In the lab, TiO2 (rutile, P42/mnm) shows a mean surface energy of 2.2 J/m² (calorimetry). Calculations on the (100) surface of rutile TiO2 (11.5 Å film) with PBE (remark: doubtful: it includes the strain energy of another functional's geometry) yield a surface energy of 0.73 J/m^2.
Calculations on the (100) surface of GeTiO4 [Cmmm] (9.7 Å film) with SevenNet-0 (machine-learned potential) yield a surface energy of 0.60 J/m^2.
Measurements on Zr (α (hcp), P63/mmc) find a mean surface energy of 1.9 J/m². With PBE, we obtain for the (0001) surface of omega-phase Zr (5.2 Å film) a surface energy of 2.07 J/m^2.
Calculations on the (010) surface of Au3Ag [C2/m] (7.2 Å film) with MACE-MPA-0 (machine-learned potential) yield a surface energy of 0.88 J/m^2.
Calculations on the (11-20) surface of AlIn3P4 [P3m1] (4.1 Å film) with PBEsol yield a surface energy of 0.57 J/m^2.
With PBEsol, we obtain for the (11-20) surface of Al4ZnPd [R-3m] (6.2 Å film) a surface energy of 1.29 J/m^2.
With PET-OMAD-S (machine-learned potential), we obtain for the (10-10) surface of Sn2ZnPt [P-3m1] (11.4 Å film) a surface energy of 0.83 J/m^2.
With WC, we obtain for the (100) surface of Ga5As2Sb3 [Imm2] (8.4 Å film) (remark: doubtful: it includes the strain energy of another functional's geometry) a surface energy of 0.60 J/m^2.
With PBE, we obtain for the (11-20) surface of Al2CO [P-6m2] (5.1 Å film) (remark: doubtful: it includes the strain energy of another functional's geometry) a surface energy of 1.23 J/m^2.
Calculations on the (010) surface of AlGaInAs3 [Imm2] (10.3 Å film) with SCAN (remark: doubtful: it includes the strain energy of another functional's geometry) yield a surface energy of 0.71 J/m^2.
Calculations on the (11-20) surface of NbHfN2 [P-6m2] (7.6 Å film) with PET-OMat-S (machine-learned potential) yield a surface energy of 2.10 J/m^2.
Calculations on the (101) surface of Hf2Si [I4/mcm] (10.0 Å film) with PBE (remark: doubtful: it includes the strain energy of another functional's geometry) yield a surface energy of 2.15 J/m^2.